Calculated properties

chlorinated monoclinic HfO2(-111), with 9.2 Cl per nm², reaction Hf(NMe3)* + NMe3(g) → Hf(NMe3)2* at a top Hf atom (originally bonded to 4 O and 3 Cl), 1.31 nm² cell by ωB97M-V//r2SCAN+rVV10 (remark: not checked against measurements; a state may be metastable; includes the strain of a crowded layer; may include a rearrangement of the surface) => ΔE of ligand uptake -0.73 eV
amorphous multicomponent oxide with In, Ga and Zn cations in a mole ratio of 1:4:1, H on metal at an O vacancy holding one H (charge -1; with two electrons trapped on metals) by LAK on r2SCAN geometries (remark: such values missed their lab check, which had only other elements; a learned potential made the glass; some sites may ionize in a larger cell; some sites include a lasting rearrangement of the glass; most sites are probably less stable than at charge +1) => mean magnitude of the ²H quadrupolar coupling constant C_Q over 6 sites 0.077 MHz, magnitude of the ²H NQCC C_Q, lowest of 6 sites 0.062 MHz, largest ²H NMR quadrupolar coupling magnitude C_Q in a set of 6 sites 0.090 MHz, standard deviation (1σ) of the magnitude of the ²H quadrupolar coupling constant C_Q over 6 sites 0.009 MHz
clean Rh(111), N atom (bonded to H and 2 Si) of intact adsorbed SiMe3(NHSiMe3), coverage 1.01 per nm² by r2SCAN ΔSCF on r2SCAN+rVV10 geometries (remark: its lab check passed, but had no case like this; at best metastable, as a reacted form is lower) => Fermi-referenced N 1s XPS binding energy calibrated to a single measured peak 397.26 eV
polar orthorhombic (Pca21) HfO2 with 12.5% Ce on the cation sites, the dopants filling adjacent cation planes in turn, normal to the a axis, stress-free, Hf28Ce4O64 cell, single domain, axis 1 the long one and 3 along the polarization as counted from fluorite by PBEsol (remark: not checked against measurements) => e33 -1.71 C m⁻², e31 -1.51 C m⁻², e32 -1.58 C m⁻², e15 -0.18 C m⁻², e24 0.68 C m⁻²
the reaction 4/3 AlH3(N(CH3)3)(g) + RuCl4(g) → Ru(s) + 4/3 AlCl3(g) + 4/3 N(CH3)3(g) + 2 H2(g) by r2SCAN+rVV10//rev-vdW-DF2 (remark: this method missed its lab check, putting depositions too far uphill) => electronic energy of reaction -5.98 eV, thermodynamic driving force as ΔG of reaction at 200 °C, each gas at 1 bar -7.36 eV, thermodynamic driving force as ΔG of reaction at 300 °C, each gas at 1 bar -7.63 eV, thermodynamic driving force as ΔG of reaction at 400 °C, each gas at 1 bar -7.90 eV
wurtzite AlN with Mg on 16.7% of the cation sites and Si on 16.7% of the cation sites, (0001) film at 0% biaxial strain, one quasi-random Al32Mg8Si8N48 cell by r2SCAN (remark: the same calculation in HSE06 missed its lab check) => computed energy gap (counting any defect levels) 3.50 eV
otherwise hydrogen-terminated Ge(110) surface, reaction SiHCl3(g) → SiHCl2* + Cl* (dissociative adsorption) at two bonded surface atoms (bare Ge and bare Ge), 1.36 nm² cell by rev-vdW-DF2//r2SCAN+rVV10 (remark: r2SCAN+rVV10 missed its lab check on barriers) => barrier height referenced to the adsorbed state 0.55 eV, apparent activation energy (TS relative to the separated reactants) 0.23 eV, activation energy for the back reaction 1.47 eV, energetic span of the reaction path (largest rise from any state to a later one) 0.55 eV
dissociation of adsorbed HCO into adsorbed CH and an adsorbed O atom on Ni-terminated δ-Ni2Si(100) (axes b < a < c) by harmonic transition-state theory on r2SCAN+rVV10//rev-vdW-DF2 (remark: the same calculation in rev-vdW-DF2 missed its lab check on barriers) => log10 of the forward rate constant in s⁻¹ at 200 °C 2.5, log10 of the forward rate constant in s⁻¹ at 300 °C 4.2, log10 of the forward rate constant in s⁻¹ at 400 °C 5.5, log10 of the reverse rate constant in s⁻¹ at 300 °C, per site at unit coverages 2.3
one Ir atom on free-standing graphene with a divacancy whose 4 rim atoms are replaced by N, where it lands by r2SCAN+rVV10 => Bader charge of Ir 0.97 e, closest Ir–N distance 1.94 Å
an N vacancy near the interface of Si3N4 on the polar faces of Al0.25Ga0.75N, 2.3 Å into the amorphous Si3N4 from interface 2, the N face, (000-1), of Al0.25Ga0.75N against Si3N4, at a site bonded to 3 Si by HSE06 (remark: one site in one model; the defect moves or rebonds away from this site) => total spin moment in charge state +1 0.00 μB, minimum silicon–silicon separation across the vacancy in the +1 charge state 2.90 Å
amorphous In-Ga-Zn oxide (In:Ga:Zn = 3:2:1), Ga atom (bonded to 4 O; 3.41 Å from the defect) at an O vacancy (charge 0; the missing O was bonded to 2 In and 1 Ga; nearest metals In at 1.8 Å, In at 2.3 Å, Ga at 2.6 Å, Ga at 3.0 Å and Ga at 3.3 Å) by r2SCAN (remark: not checked against measurements; a learned potential made the glass; it may ionize in a larger cell; with the core hole its sign may differ) => Ga 1s BE shift (initial state only) vs. mean Ga BE of the defect-free film 0.67 eV, Ga 1s BE shift (initial state only, same atom, defective minus pristine) -0.10 eV
reaction cyclo[CCCHCHCH]* → CHCHCCCH* on Co/Si-terminated CoSi(100) precovered with 16.2 Si per nm², 1.17 nm² cell by harmonic transition-state theory on RPBE//rev-vdW-DF2 (remark: the surface itself rearranges; the layer rearranges into a lower form than its reference; an adsorbed state may be short-lived; the barrier may be far too high, as the path may not begin at the reactant's lowest pose; the layer is metastable) => base-10 logarithm of the reverse reaction rate constant in s⁻¹ at 300 °C -4.7